Q: What does PBEsol give for MgHg₃Zn₄S₈ (space group #6)?
A: The volume is 21.9 Å³ per atom.

Task: estimate the PBE result for TaTiN (space group #129) (+0.5% (100) biaxial strain).
Answer: lattice constant c 8.114 Å, density 10.48 g/cm³, mean distance to the nearest neighbour 2.221 Å, shortest distance from Ti to its first shell of neighbours 2.259 Å and longest distance from Ti to its first shell of neighbours 2.259 Å